Calculated properties

With PBEsol, we obtain for MgCd3O4 [Cmmm] (remark: without LO-TO splitting) a maximum zone-center phonon frequency (no LO-TO splitting) of 491 1/cm. With PBEsol, we obtain for cubic TiAl<sub>3</sub> an electronic DOS in a window of about ±0.2 eV centered on the Fermi energy of 0.592 states/eV per atom, an average band velocity magnitude at E<sub>F</sub> of 5.194 10⁵ m/s, an arithmetic mean of the Voigt and Reuss shear moduli of 74.92 GPa, a VRH Young's modulus of 183.8 GPa, a structural energy difference relative to the I4/mmm form of 26.89 meV/atom and a Hill-averaged Poisson ratio of 0.227. As measured, TiAl3 (D0_22, I4/mmm) has a Young's modulus of 215.7 GPa. As measured, TiAl3 (I4/mmm) has a Poisson's ratio of 0.18. As measured, TiAl3 (tI8, I4/mmm) has a shear modulus of 93 GPa (polycrystal, average of single-crystal constants). Calculations on Mg<sub>5</sub>CdPt<sub>4</sub>Au<sub>2</sub> [I4/mmm, tetragonal] (under 5 GPa pressure) with OFR2 yield an average volume per atom of 15.6 Å3/atom. With SCAN+rVV10, we obtain for MgTiPt<sub>2</sub> [P4/mmm, tetragonal] an electronic DOS in a window of about ±0.2 eV centered on the Fermi energy of 0.327 states/eV per atom, a spin polarisation in the vicinity of the Fermi level of 28.43 % and a largest single-site spin moment (m<sub>max</sub>) of 0.475 Bohr magnetons.